DFT results

We ran TASK on an O interstitial near the HfO2/GaN(0001) interface (3.5 Å into a-HfO2 from interface 1, Ga-face GaN(0001)/a-HfO2, bonded to 3 Hf + 1 O for q = 0, to 4 Hf for q = -2) (remark: one site in one model; includes a wider rearrangement of the stack; not converged with the cell's size; the same calculation in HSE06 missed its lab check) and found that its spacing of the (q/q−1) and (q+1/q) charge transition levels, U_eff = ε(q/q−1) − ε(q+1/q), at q = -1 is -0.43 eV.
We ran harmonic transition-state theory on RPBE//rev-vdW-DF2 on CH3OH* dissociation to CH3O* + H* on PF3/Mo(110) with 3.6 PF3 species/nm² (1.12 nm² of surface per periodic cell) (remark: any barrier to entering the layer is left out) and found that its log10 of the reactive sticking probability at 300 °C, assuming no blocking by the layer is -2.8.
We ran RPBE//rev-vdW-DF2 on CH3OH(ads) → CH3O(ads) + H(ads) on Al/Cu-terminated θ-CuAl2(101) (remark: not checked against measurements) and found that its surface reaction energy ΔE, each adsorbate in its own cell is -0.73 eV.
When the reaction Si-CH3 + H2S → Si-SH + CH4 of one molecule with one Si-CH3 bond in porous methylated silica glass (SiCOH) containing two CH3 groups per three Si (modeled by Si27C18O45H54) (one site picked for a low-lying TS, d(Si–C) = 1.84 Å, attacked Si bound to 3 O + 1 C, leaving C to 3 H + 1 Si, ∠Si–C–X = 111°, 111°, 111°) is calculated with r2SCAN+rVV10 (remark: this method missed its lab check on reaction energies; the glass is a bond-switching model), the reaction energy ΔE (from the isolated molecule and bare glass, byproduct released as gas, negative if favorable) is -0.70 eV.